Chromium at the boron position in cubic BN (#216) (charge -1, spin 2, about Cs symmetry, nucleus: B with 4 N at 1.51 to 1.58 Å, 2.61 Å from the atom with the most spin, mean of 2 alike) was studied in DD-PBE0 on HSE06 geometries, where its a_iso(¹¹B) equals 4.48 MHz, its axial part b of the boron-11 hyperfine tensor (where A∥ = a + 2b) equals 1.17 MHz, its ¹¹B quadrupolar coupling constant CQ equals -0.47 MHz and its local spin population from Voronoi analysis equals 0.024 electrons.